Computed values

compound  functional  remark  interfacial work of separation [J m-2]
Σ57 [1̄11](871) symmetric tilt GB in body-centered cubic molybdenum  r²SCAN  not checked against measurements  4.72